Simulation summary

PBE predicts that Si<sub>i</sub>[0] in monoclinic ordered Si<sub>0.5</sub>Ge<sub>0.375</sub>Sn<sub>0.125</sub> [No. 6] (biaxial ε<sub>∥</sub> = +0.75%, (100) plane in the ordered lattice's basis, cell size 32 atoms) has a largest host-atom relaxation distance of 0.069 angstrom.
PBE gives V<sub>O</sub>[0] (next to 1 Zr) in tetragonal ordered PbZr<sub>0.5</sub>Ti<sub>0.5</sub>O<sub>3</sub> [No. 99] (30-atom supercell) a largest host-atom relaxation distance of 0.600 angstrom.
r2SCAN gives B<sub>i</sub>[0] in cubic Bi1 Pt1 Y1 [No. 216] (24-atom supercell) a largest host-atom relaxation distance of 0.074 angstrom.
LDA gives O<sub>i</sub>[0] in hexagonal ordered In<sub>0.75</sub>Ga<sub>0.25</sub>N [No. 186] (32-atom supercell) a largest host-atom relaxation distance of 0.577 angstrom.
PBEsol gives O<sub>i</sub>[0] in hexagonal-diamond Ge (36-atom simulation cell, +1.2% equibiaxial strain parallel to (0001)) a largest host-atom relaxation distance of 0.416 angstrom.
PBE predicts that H<sub>i</sub>[0] in tetragonal Cu1 W1 [No. 123] (32-atom supercell) has a largest host-atom relaxation distance of 0.088 angstrom.
PBE gives a neutral Cu interstitial in Al2Cu [P-3m1] (27-atom cell) a largest host-atom relaxation distance of 0.311 angstrom.
r2SCAN predicts that H<sub>i</sub>[0] in triclinic In4 O3 Te3 [No. 1] (30-atom supercell) has a largest host-atom relaxation distance of 0.513 angstrom.